* C8H16N2O8S2 (space group P-1): r2SCAN+rVV10 energy of formation -0.61 eV/atom